Calculated properties

We ran r2SCAN meta-GGA on Cu2MnFeS4 in Cm and found that its mass density is 4.10 g/cm³, its formation energy with respect to competing phases is 32 meV per atom, its cohesive energy (E_coh) is 4.03 eV per atom and its density of states at the Fermi level is 0.54 per eV per atom.